Calculations on a (010)-oriented KGa surface (Pnma) (8.9-Å-thick slab) with GGA-PBEsol yield a CBM depth below vacuum of 2.45 eV.

Calculations on a (010)-oriented SrCuBiS3 surface (P2_1/m) (7.9-Å-thick slab) with HLE16 yield a CBM depth below vacuum of 3.84 eV.

Calculations on a (110)-oriented NaRaIrH6 surface (F-43m) (8.4-Å-thick slab) with GGA-PBEsol (remark: doubtful: the cells may differ in a second way, such as a distortion that only some of them made, so their differences needn't come from the stated change) yield a CBM depth below vacuum of 1.65 eV.

Calculations on a (11-20)-oriented Pb3SSe2 surface (P-3m1) (4.3-Å-thick slab) with r²SCAN yield a CBM depth below vacuum of 3.05 eV.